First-principles data

1. monoclinic Zr3S3Se2Te (space group Cm, #8), 2D sheet, 2 monolayers: LDA density of states N(E) averaged over approximately E_F ± 0.2 eV 0.134 states/eV per atom
2. HfVGe (space group P4/nmm), (001) surface, 14.4 Å film: HSE06 density of states N(E) averaged over approximately E_F ± 0.2 eV 0.809 states/eV per atom
3. monoclinic Ta3Mo (100) surface (space group C2/m, #12), 13.8 Å slab: HSE06 density of states N(E) averaged over approximately E_F ± 0.2 eV 0.870 states/eV per atom
4. rhombohedral SrCa2Zn2Ga2 (space group R-3m, #166): HSE12 density of states N(E) averaged over approximately E_F ± 0.2 eV 0.262 states/eV per atom
5. tetragonal AgCuZn2 (100) surface (space group I-4m2, #119), 9.3 Å slab: LDA (remark: doubtful) density of states N(E) averaged over approximately E_F ± 0.2 eV 0.323 states/eV per atom
6. monoclinic WCr5 (100) surface (space group C2/m, #12), 8.6 Å slab: r2SCAN density of states N(E) averaged over approximately E_F ± 0.2 eV 0.844 states/eV per atom
7. Pt3Zn2, thin (0001)-oriented layer, slab thickness ca. 11 Å, Miller indices {111} in the underlying cubic lattice, Ni substitution at the outermost Pt positions: r2SCAN density of states N(E) averaged over approximately E_F ± 0.2 eV 0.704 states/eV per atom
8. orthorhombic VMo3 (010) surface (space group Immm, #71), 10.9 Å slab: N12 density of states N(E) averaged over approximately E_F ± 0.2 eV 0.855 states/eV per atom
9. hexagonal LaCu3Ge2 (10-10) surface (space group P63/mmc, #194), 10.6 Å slab: LDA density of states N(E) averaged over approximately E_F ± 0.2 eV 0.542 states/eV per atom
10. Ta2Te2Se (space group C2/m), sheet, 1 layer: HSE06+D3(BJ) density of states N(E) averaged over approximately E_F ± 0.2 eV 0.322 states/eV per atom
11. tetragonal TiTa4W5 (110) surface (space group P4/mmm, #123), 9.0 Å slab: r2SCAN density of states N(E) averaged over approximately E_F ± 0.2 eV 0.908 states/eV per atom
12. tetragonal ordered Mg0.8Zn0.2Ag (110) surface (space group P4/mmm, #123), 4.6 Å slab: PBEsol density of states N(E) averaged over approximately E_F ± 0.2 eV 0.476 states/eV per atom
13. rhombohedral SrPdNiZn (11-20) surface (space group R3m, #160), 8.5 Å slab: PBEsol density of states N(E) averaged over approximately E_F ± 0.2 eV 0.476 states/eV per atom
14. rock-salt InSe (space group Fm-3m): TASK density of states N(E) averaged over approximately E_F ± 0.2 eV 0.458 states/eV per atom, average v_F 8.623 10⁵ m/s
15. tetragonal Ti5Rh4Pd (110) surface (space group P4/mmm, #123), 8.2 Å slab: HISS density of states N(E) averaged over approximately E_F ± 0.2 eV 0.587 states/eV per atom
16. MgCoB (space group P4/nmm), (101) surface, 11.9 Å film: PBEsol density of states N(E) averaged over approximately E_F ± 0.2 eV 0.436 states/eV per atom